First-principles data

At the HSE06 hybrid DFT level, C on Ga's site with added H near the interface of Si3N4 on the polar faces of GaN (3.7 Å into the GaN from its (0001) gallium-face interface with Si3N4 (interface 1)) (remark: one site in one model; the passivant doesn't stay bonded at the defect; this method missed its lab check) shows a defect transition level (+2/0) above E_V of GaN of 2.01 eV. At the TASK level, a near-interface V_Ga for SiO2 on polar-face GaN (5.9 Å into the GaN from interface 1 (Ga-face (0001) GaN against SiO2), site bonded to 4 N) (remark: one site in one model; one charge is only metastable; the defect moves or rebonds away from this site; a broken-symmetry spin state; the same calculation in HSE06 missed its lab check) shows a defect transition level (+2/+1) above E_V of GaN of -0.39 eV. At the r2SCAN meta-GGA level, a near-interface V_N–F defect in the Al2O3/GaN(0001) stack (4.1 Å into the GaN from its (0001) gallium-face interface with Al2O3 (interface 1)) (remark: one site in one model; the same calculation in HSE06 missed its lab check) shows a defect transition level (+2/0) above E_V of GaN of 2.00 eV. According to TASK, an O vacancy near the interface of Al2SiO5 on GaN(0001) (5.0 Å into the amorphous Al2SiO5 from interface 1, the Ga face, (0001), of GaN against Al2SiO5, at a site bonded to 2 Al + 1 Si) (remark: one site in one model; a metastable level in HSE06; not converged with the cell's size; a lower structure may be missing; the same calculation in HSE06 missed its lab check) has a defect transition level (+2/+1) above E_V of GaN of 3.01 eV. According to HISS, a near-interface N dangling bond back-bonded to three Ga atoms in HfO2/GaN(0001) (1.3 Å into the GaN from its (000-1) nitrogen-face interface with HfO2 (interface 2)) (remark: one site in one model; the same calculation in HSE06 failed its lab check on Si and SiC) has a defect transition level (0/-1) above E_V of GaN of 1.63 eV. At the r2SCAN meta-GGA level, an N vacancy near the heterointerface of Al0.5Ga0.5N grown pseudomorphically on GaN(0001) (1.6 Å into GaN from interface 1, Ga-face GaN (0001) / Al0.5Ga0.5N, 4-fold Ga coordination) (remark: one site in one model; one charge is only metastable; the same calculation in HSE06 missed its lab check) shows a defect transition level (+3/+2) above E_V of GaN of -0.11 eV, a defect transition level (+3/+1) above E_V of GaN of -0.12 eV, a defect transition level (+2/+1) above E_V of GaN of -0.13 eV, a defect transition level (+1/0) above E_V of GaN of 2.44 eV and a defect transition level (0/-1) above E_V of GaN of 2.60 eV.